Computed values

At the r2SCAN+rVV10 level, a single In adatom at a type-A step edge (square microfacet) of Zn(0001) (remark: this method missed its lab check on barriers) shows a ledge diffusion barrier, hopping at the foot of the step of 0.075 eV, a step-edge crossing barrier for a downward hop, referenced to the adatom at the upper edge of 0.138 eV and a step-down diffusion barrier via atomic exchange, relative to the upper-edge site of 0.176 eV.